Tl2PdPt3S6 (P-3m1) / r2SCAN / convex hull distance ΔE_hull 25 meV atom⁻¹ / atomisation energy per atom 4.09 eV per atom / density 8.20 g cm⁻³ / formation energy E_f calculated with spin–orbit coupling (SOC) -0.477 eV per atom
La2AgAu (Pm) / r2SCAN / ε_2^inter(0.5 eV) 81 / ε_2^inter(0.75 eV) 48 / ε_2^inter(1 eV) 37 / ε_2^inter(1.25 eV) 29 / ε_2^inter(1.5 eV) 19 / ε_2^inter(2 eV) 10